Simulation summary

CH2CH2I on Mo(110) with 8.9 preadsorbed Cl atoms per nm², simulation cell of 1.12 nm² in the surface plane; optB88-vdW//rev-vdW-DF2 (remark: the same calculation in rev-vdW-DF2 missed its lab check on clean surfaces; the layer rearranges into a higher form than its reference, and a lower one may exist); ΔEf (vs. CH4(g), HI(g), H2(g)): 2.30 eV
interstitial O near the a-HfO2/a-InGaZnO4 interface, 5.5 Å into amorphous HfO2 from interface 2, bonded to 2 Hf + 1 O at charge +2 and to 3 Hf at charge -2, EF at the VBM of amorphous InGaZnO4, relative to O2 molecules; HISS (remark: one site in one model; the defect moves or rebonds away from this site; not checked against measurements); formation energy of the +2 charge state: -2.94 eV; formation energy of the 0 charge state: 0.69 eV
a Ga vacancy near the interface of SiO2 on the polar faces of Al0.25Ga0.75N, 5.8 Å into the Al0.25Ga0.75N from interface 1, the metal face, (0001), of Al0.25Ga0.75N against SiO2, at a site bonded to 4 N, Fermi level at the VBM of Al0.25Ga0.75N, against α-Ga; r2SCAN (remark: one site in one model; a broken-symmetry spin state; not checked against measurements); formation energy of the +1 charge state: 7.23 eV; formation energy of the 0 charge state: 7.37 eV
near-interface V_O, amorphous HfO2 on 1L MoS2, molecular O2 reference state, Fermi level at Ev of the MoS2 monolayer, site bonded to 3 Hf lying 5.0 Å into amorphous HfO2 from interface 2; HISS (remark: one site in one model; the defect moves or rebonds away from this site; not converged with the cell's size; a lower structure may be missing; not checked against measurements); formation energy of the +2 charge state: -1.90 eV
carbon in place of silicon close to where SiO2 meets the polar surfaces of the 4H polytype of SiC, 1.3 Å into the amorphous SiO2 from interface 2, the C face, (000-1), of 4H-SiC against SiO2, at a site bonded to 4 O, Fermi level at the VBM of 4H-SiC, against graphite and Si; HSE06 (remark: one site in one model; includes a wider rearrangement of the stack; involves a charge that breaks a bond of the interface's own; not checked against measurements); formation energy of the -2 charge state: 11.35 eV
interstitial Si near the interface of HfO2/SiO2 on Si(001), 2.2 Å into the amorphous SiO2 from interface 2, the first interface of SiO2 with HfO2, bonded to 4 O at charge +2, bonded to 2 O at charge 0, Fermi level at the VBM of Si, against Si; r2SCAN (remark: one site in one model; includes a wider rearrangement of the stack; the defect moves or rebonds away from this site; not checked against measurements); formation energy of the 0 charge state: 2.25 eV
CH3CH2O on the Ru(0001) surface at a 2,4-dimethylpentadienyl precoverage of 1.3 nm⁻², 1.59 nm² cell, dmpd: 2,4-dimethylpentadienyl; RPBE//rev-vdW-DF2 (remark: the same calculation in rev-vdW-DF2 missed its lab check on clean surfaces); ΔEf (vs. CH4(g), H2O(g), H2(g)): 2.11 eV
atomic H adsorbed on Al-terminated θ-CuAl2(001) precovered with 19.2 H per nm², 1.46 nm² cell; RPBE//rev-vdW-DF2 (remark: the same calculation in rev-vdW-DF2 missed its lab check on clean surfaces); formation energy referenced to gas-phase H2: 0.15 eV; ΔΔE_ads vs. clean surface (positive = weaker binding): 0.18 eV
Si replacing In near the interface of an amorphous HfO2 layer on amorphous In3GaZn2O8, 0.4 Å into the amorphous In3GaZn2O8 from interface 2, at a site bonded to 6 O, Fermi level at the VBM of amorphous In3GaZn2O8, against Si and tetragonal In; HSE06 (remark: one site in one model; includes a wider rearrangement of the stack; not converged with the cell's size; a hybrid's energy for a metal is a doubtful reference; not checked against measurements); formation energy of the +1 charge state: -5.38 eV
SiH3SiHSiH3 adsorbed on Si-terminated TaSi2(10-12) precovered with 7.9 CH3 per nm², 1.53 nm² cell; optB88-vdW//rev-vdW-DF2 (remark: the same calculation in rev-vdW-DF2 missed its lab check on clean surfaces; the surface itself rearranges; the layer rearranges into a higher form than its reference, and a lower one may exist; an adsorbed state may be short-lived; the layer has a lower arrangement that the search missed); formation energy with SiH4(g) and H2(g) as reference states: 0.14 eV
N replacing O near the interface of an amorphous Al2O3 layer on amorphous InGaZn4O7, 0.3 Å into the amorphous Al2O3 from interface 1, at a site bonded to 1 Al + 1 Ga + 2 Zn, Fermi level at the VBM of amorphous InGaZn4O7, against N2 molecules and O2 molecules; HSE06 (remark: one site in one model; includes a wider rearrangement of the stack; not checked against measurements); formation energy of the 0 charge state: 4.80 eV
interstitial H near the interface of pseudomorphic Ge on Si(001), 7.3 Å into the Ge from interface 1, bonded to 2 Ge at charge +1, bonded to 1 Ge at charge -1, Fermi level at the VBM of Ge, against H2 molecules; HSE06 (remark: one site in one model; not checked against measurements); formation energy of the +1 charge state: 1.79 eV; formation energy of the -1 charge state: 1.79 eV
cyclo[C(CHCH2)CHCHCHCH] adsorbed on Ni/Si-terminated NiSi(010) (axes b < a < c); r2SCAN+rVV10//rev-vdW-DF2 (remark: the same calculation in rev-vdW-DF2 missed its lab check); formation energy with CH4(g) and H2(g) as reference states: 6.22 eV
interstitial O atom near the interface of a SiO2 layer on Si(110), 5.7 Å into the amorphous SiO2 from interface 2, bonded to 1 H + 1 O at charge 0, bonded to 1 H + 1 Si at charge -2, Fermi level at the VBM of Si, against O2 molecules; HISS (remark: one site in one model; not converged with the cell's size; not checked against measurements); formation energy of the -2 charge state: 3.23 eV
Mo_Al near the interface of monolayer MoS2 capped with amorphous Al2O3, 2.9 Å into the amorphous Al2O3 from interface 1, at a site bonded to 4 O, Fermi level at the VBM of monolayer MoS2, against bcc Mo and fcc Al; HSE06+D3(BJ) (remark: one site in one model; a hybrid's energy for a metal is a doubtful reference; not checked against measurements); formation energy of the +3 charge state: 1.24 eV; formation energy of the +2 charge state: 1.16 eV
Rh(CH2CHCH2)(CO) adsorbed on Al/Rh-terminated RhAl(110) precovered with 4.9 AlCl per nm², 1.01 nm² cell; optB88-vdW//rev-vdW-DF2 (remark: the same calculation in rev-vdW-DF2 missed its lab check on clean surfaces; an adsorbed state may be short-lived); formation energy taking Rh(s), CH4(g), H2O(g) and H2(g) as the reference states: 2.96 eV; ΔΔE_ads vs. clean surface (positive = weaker binding): -0.35 eV
Rh(cyclo[CH2CH2CHCHCH2CHCHCH])(EtCp)* on Rh(100); optB88-vdW//rev-vdW-DF2 (remark: the same calculation in rev-vdW-DF2 missed its lab check; a bond is so stretched that an adsorbate may be little more than its pieces); formation energy relative to Rh(s), CH4(g) and H2(g): 11.72 eV
a-In-Ga-Zn-O (In:Ga:Zn = 2:1:1) containing an O_i defect, site whose q = 0 optimized structure is a peroxide, cation distances 2.01 Å (Ga) and 2.18 Å (In) for one O, 2.20, 2.21 and 2.60 Å (all In) for the other, n-type limit with EF at the CBM, ½O2 reservoir; HSE06 (remark: a learned potential made the glass; not checked against measurements, and a related check on crystals missed; one site in one model; includes a lasting rearrangement of the glass); energy required to form the defect in charge state -2: -0.70 eV
indium vacancy (V_In) close to the interface of arsenic-terminated In0.5Ga0.5As(001) with Al2O3, 2.3 Å into the In0.5Ga0.5As from interface 2, the lower As-terminated (001) face of In0.5Ga0.5As against Al2O3, at a site bonded to 4 As, Fermi level at the VBM of In0.5Ga0.5As, against tetragonal In; r2SCAN (remark: one site in one model; the defect moves or rebonds away from this site; not checked against measurements); formation energy of the +1 charge state: 1.88 eV; formation energy of the 0 charge state: 2.48 eV; formation energy of the -1 charge state: 3.15 eV
a-In-Ga-Zn-O (In:Ga:Zn = 3:2:1) containing an O_i defect, at a site where it rests at charge 0 as a peroxide ion, with O bonded to In at 2.28 Å, In at 2.43 Å, In at 2.49 Å, and O bonded to In at 2.14 Å, In at 2.20 Å, In at 2.43 Å, Fermi level at the conduction band minimum, against ½O2; DD-PBE0 (remark: a learned potential made the glass; not checked against measurements, and a related check on crystals missed; a single hole may be bound too weakly; one site in one model; a lower form of another sort isn't counted); energy required to form the defect in charge state -1: -0.21 eV
Co(CH2CHCH)/CoSi2(110) with mixed Co/Si termination; r2SCAN+rVV10//rev-vdW-DF2 (remark: the same calculation in rev-vdW-DF2 missed its lab check; some starts fell apart, so it may be short-lived); formation energy relative to Co(s), CH4(g) and H2(g): 2.13 eV
CH3N/RuAl(110) with mixed Al/Ru termination; optB88-vdW//rev-vdW-DF2 (remark: the same calculation in rev-vdW-DF2 missed its lab check); ΔEf (vs. CH4(g), NH3(g), H2(g)): 0.10 eV
interstitial O near the interface of monoclinic ZrO2(001) on amorphous SiO2, 4.1 Å into the amorphous SiO2 from interface 1, bonded to 2 Si at charge 0, bonded to 2 Si at charge -2, Fermi level at the VBM of monoclinic ZrO2, against O2 molecules; r2SCAN (remark: one site in one model; the defect moves or rebonds away from this site; not checked against measurements); formation energy of the 0 charge state: 1.22 eV; formation energy of the -1 charge state: 3.88 eV
O interstitial in low-density amorphous InGaZnO4 (4.75 g/cm³), site hosting a peroxide anion at net defect charge 0, cation–O distances 1.92 Å (Zn) and 2.20 Å (In) for one atom, 2.14 and 2.31 Å (both In) for the other, electron chemical potential at the CBM, ½O2 reference state; HSE06 (relaxed in HSE06) (remark: a learned potential made the glass; not checked against measurements, and a related check on crystals missed; one site in one model; includes a lasting rearrangement of the glass); energy required to form the defect in charge state -2: -0.99 eV
Ni(CO)3 surface species on a Ni2Al3(10-11) slab with aluminum termination; RPBE//rev-vdW-DF2 (remark: the same calculation in rev-vdW-DF2 missed its lab check; a bond is so stretched that an adsorbate may be little more than its pieces; some starts fell apart, so it may be short-lived); formation energy taking Ni(s), CH4(g), H2O(g) and H2(g) as the reference states: 5.05 eV
HCOO adsorbed on Ir(111) precovered with 3.9 CO per nm², 1.03 nm² cell; r2SCAN+rVV10//rev-vdW-DF2 (remark: the same calculation in rev-vdW-DF2 missed its lab check on clean surfaces); ΔEf (vs. H2O(g), CH4(g), H2(g)): 1.23 eV; ΔΔE_ads vs. clean surface (positive = weaker binding): 0.10 eV
gallium on the silicon site near the interface of Si3N4 on polar-face GaN, 4.0 Å into the amorphous Si3N4 from interface 1, the Ga face, (0001), of GaN against Si3N4, at a site bonded to 4 N, Fermi level at the VBM of GaN, against α-Ga and Si; HSE06 (remark: one site in one model; its rebonding leaves an atom further out short of a bond; a hybrid's energy for a metal is a doubtful reference; not checked against measurements); formation energy of the +1 charge state: 2.89 eV
Zr(cyclo[C(CH2)CHCHCHCH])(CH3O)(MeCp)(CH3) adsorbed on Al-terminated D023-ZrAl3(110); RPBE//rev-vdW-DF2 (remark: the same calculation in rev-vdW-DF2 missed its lab check); formation energy taking Zr(s), CH4(g), H2O(g) and H2(g) as the reference states: 14.14 eV
O vacancy near the interface of SiO2 on Si0.25Ge0.75(001) at its own lattice constant, depth 1.6 Å in a-SiO2 from interface 2, 2-fold Si-coordinated site, EF = EV(Si0.25Ge0.75), O2 molecule as reference; r2SCAN (remark: one site in one model; not checked against measurements); formation energy of the +2 charge state: 8.31 eV; formation energy of the +1 charge state: 7.95 eV; formation energy of the 0 charge state: 5.34 eV
SiHCl2 on Co/Si-terminated CoSi(100) in the presence of preadsorbed CH2CHCH2 (3.4 × 10¹⁴ cm⁻²), simulation cell of 1.17 nm² in the surface plane; RPBE//rev-vdW-DF2 (remark: the same calculation in rev-vdW-DF2 missed its lab check on clean surfaces; the layer rearranges into a higher form than its reference, and a lower one may exist); ΔEf (vs. HCl(g), SiH4(g), H2(g)): -0.61 eV; ΔΔE_ads vs. clean surface (positive = weaker binding): 1.40 eV
interstitial H near the interface of ZrO2/SiO2 on Si(001), 2.4 Å into the amorphous ZrO2 from interface 2, the first interface of SiO2 with ZrO2, bonded to 1 O at charge +1, bonded to 2 Zr at charge -1, Fermi level at the VBM of Si, against H2 molecules; r2SCAN (remark: one site in one model; the H stays a proton, with its electrons on the stack's own atoms; not checked against measurements); formation energy of the 0 charge state: 0.67 eV
interstitial-type Si defect near the boundary of a SiO2 layer on Si3N4, 2.3 Å into the amorphous Si3N4 from interface 1, bonded to 2 N at charge +2, bonded to 1 N + 3 Si at charge -2, Fermi level at the VBM of amorphous Si3N4, against Si; r2SCAN (remark: one site in one model; its rebonding leaves an atom further out short of a bond; not checked against measurements); formation energy of the +1 charge state: 0.50 eV